crystal	symmetry	case	method	remark	work function [eV]	experiment
CaPtPdGa2(100) slab	P4/nmm	film thickness 6.1 Å	DFT-HSE06	-	3.64	-
LaRhGa(10-10) slab	P-62m	film thickness 6.1 Å	DFT-PBEsol	-	2.74	-
V3Cr2Ru(110) slab	P4/mmm	film thickness 6.2 Å	DFT-PBEsol	-	4.88	-
Sc4AgZn(110) slab	P4/mmm	film thickness 9.2 Å	DFT-r2SCAN	-	3.23	-
IrPd5(11-20) slab	P-6m2	film thickness 8.2 Å	DFT-PBEsol	-	4.96	-
Mo	Pm-3n	(001) surface, 8.1 Å film	DFT-HSE06	-	4.23	Mo (bcc, Im-3m): work function = 4.53 eV (single crystal, (001) face)
TaRhP(001) slab	Pnma	film thickness 7.1 Å	DFT-HSE06	doubtful	4.16	-
SrIr4In6(001) slab	I-42m	film thickness 15.0 Å	optB88-vdW	-	4.09	-
V	-	(111) film, about 8 Å thick, with Ti for the outermost V	DFT (LDA)	doubtful	3.29	-
SmTl3	Pm-3m	(111) surface, 8.2 Å film	DFT-PBEsol	-	3.43	-
Pt4Pd3Sb(100) slab	I4/mmm	film thickness 4.0 Å	DFT-r2SCAN	-	5.23	-
EuZn2Sn2(100) slab	P4/nmm	film thickness 4.5 Å	PBEsol+SOC	-	4.10	-